{"compound": "clean Cu(111) surface", "system": "inhibitor layer of butanethiol (bound by BuSH → C4H9S* + ½ H2), cell footprint 1.48 nm²", "method": "RPBE//r2SCAN+rVV10", "remark": "r2SCAN+rVV10 missed its lab check on layers' densities and losses", "reaction energy per added molecule (from 4 to 4.7 per nm²) [eV]": -0.47, "reaction energy per added molecule (from 4.7 to 5.4 per nm²) [eV]": 0.47, "reaction energy per added molecule (from 5.4 to 6.1 per nm²) [eV]": 0.62, "reaction energy per added molecule (from 6.1 to 6.7 per nm²) [eV]": 5.07}
{"compound": "methylated a-SiO₂ slab modeling SiOCH, bearing 2.8 Si-CH₃ groups and 1.4 OH groups per nm²", "system": "inhibitor layer of benzoic acid (bound by PhCOOH + OH* → C7H5O2* + H2O), cell footprint 1.45 nm²", "method": "r2SCAN+rVV10", "remark": "this method missed its lab check on layers' densities and losses; another form might fill its gaps; one patch of a glass that a learned potential made; the slab may have a lower form; this layer may not form", "reaction energy per added molecule (from 0 to 0.7 per nm²) [eV]": -0.11, "reaction energy per added molecule (from 0.7 to 1.4 per nm²) [eV]": 0.99}
{"compound": "hydroxylated α-Al2O3(0001), with 15.3 bridging OH per nm²", "system": "ordered monolayer of the silanetriol C8H20O3Si (O-H* + R-Si(OH)3 → O-Si(OH)2R* + H2O, R = octyl)", "method": "r2SCAN+rVV10 on rev-vdW-DF2 geometries", "remark": "not checked against measurements; the silanes aren't cross-linked; a small difference, which magnifies errors", "reaction energy per added molecule (on going from 3.41 to 5.11 per nm², negative if favourable) [eV]": 0.2}
{"compound": "clean (001) surface of monoclinic HfO₂", "system": "ordered monolayer of the carboxylic acid C13H26O2 (R-COOH → RCOO* + H*, R = dodecyl, H* on a surface anion)", "method": "BEEF-vdW on rev-vdW-DF2 geometries", "remark": "not checked against measurements; a small difference, which magnifies errors; at one density or more, includes a rearrangement of the surface", "reaction energy per added molecule (on going from 2.53 to 3.79 per nm², negative if favourable) [eV]": -1.8}